Computed values

With HSE06, we obtain for P_N in Si2CN4 [Aea2, #41] (Wyckoff 8b site, 1-fold coordinated by C, mean neighbour distance 1.21 Å) (remark: this charge state isn't settled) a nearest-neighbour P–C distance, charge state -2 of 1.78 Å and a P displacement from the ideal lattice site, charge state -2 of 0.51 Å.
Calculations on P_i in zinc-blende SiC with DD-RSH-CAM yield a nearest-neighbour P–C distance, charge state +5 of 1.75 Å, a nearest-neighbour P–C distance, charge state +2 of 1.75 Å, a nearest-neighbour P–C distance, charge state +1 of 1.74 Å, a nearest-neighbour P–C distance, charge state 0 of 1.74 Å and a nearest-neighbour P–C distance, charge state -1 of 1.77 Å.